Simulation summary

Formula  Case  Theory  Calculated widest band gap in the vicinity of the Fermi level [eV]  Calculated highest occupied to lowest unoccupied eigenvalue gap [eV]
WS$_2$  2D slab  HSE06 hybrid DFT  2.297  2.297
AlBN₂  Zn replacing B in a sheet, substituted fraction x = 1/8  DFT-LDA  3.348  0.000